| Crystal | Case | Theory | Result |
|---|---|---|---|
| (10-10)-oriented Ti3GaC2 MAX phase surface | terminated by half a layer of TiGa over TiC | DFT-r2SCAN | direction-averaged surface stress (tensile positive) 0.4 N/m |
| (0 1 0)-oriented CrB-type CaSi surface | terminated by Ca over Si | DFT-r2SCAN | outward relaxation of surface Ca atoms relative to the slab center -0.07 Å |